DFT results

At the ωB97M-V/SMD//B3LYP-D4 level, the second transition-state structure of H3PO4-mediated Zr-O bond rupture in aqueous ZrF3-OSi(OH)3 (Zr silicate cluster) (3 further explicit waters, etchant at 1 mol/L, a path on which the metal first binds the new group; at this point: H transfer) shows a Wiberg bond index of the Zr–O bond to the leaving group of 0.39, an IAO net charge q(Zr) of the central atom of 1.89 e and an IAO charge on the leaving O of -0.93 e.